Compound	Symmetry	Case	Functional	Result	experiment
Zn2GaAl3O8	Cm	-	PBEsol	electron effective mass m* 0.29 m_0	-
RhCo	R-3m	+1% uniaxial strain along [1-100]	PBEsol	strain averaged over the two transverse directions -0.255 %	-
HfTiZr2O8	I-42m	+3% biaxial strain in the (100) plane, other dimensions held	PBEsol	electron effective mass m* 2.77 m_0	-
rock-salt ScP	Fm-3m	-	PBEsol	a 5.254 Å; density 3.478 g/cc; nearest-neighbor distance averaged over all atoms 2.627 Å	a = 5.312 Å (NaCl type), density = 3.365 g/cm³ (NaCl type, powder, x-ray density)
Sn5Si7	P3m1	+0.8% biaxial strain in the (10-10) plane	PET-OMAD-S (machine-learned potential)	cell volume per atom 26 Å³/atom	-
wurtzite BP	-	-2% biaxial strain in the (0001) plane	PBEsol	calculated electronic band gap 0.6 eV	unstrained BP (adamantine, F-43m): band gap = 2.0 eV (300 K)
HfFeCoNi	Pmm2	-	PBEsol	N(E) within ~0.2 eV of EF 0.947 states/eV per atom; mean Fermi velocity ⟨vF⟩ 2.246 10⁵ m/s; spin polarisation of the electronic states near the Fermi level -66.50 %; maximum atom-resolved spin moment 2.573 μB	-
YSc2InN4	I-4m2	-	PBEsol	heat of formation -1.4 eV/atom	-